Simulation summary

PBEsol gives a Co$_\text{Pd}$ center in Sn$_2$CuPdLa in Cmme, No. 67 (1 of 6 replaced) a near-Fermi-level density of states (DOS, window half-width ≈ 0.4 eV) of 0.478 states/eV per atom.